DFT results

When the Ga_{Zn} defect in ordered Mg0.25Hg0.5Zn0.25S [R3m] (1 in 4) is calculated with PET-OMat-S (machine-learned potential), the substitution energy is 0.46 eV.
When the Ba_{La} defect in lanthanum zinc gallium germanide La2Zn3GaGe4 [C222] (1 in 6) is calculated with r²SCAN, the substitution energy is 0.16 eV.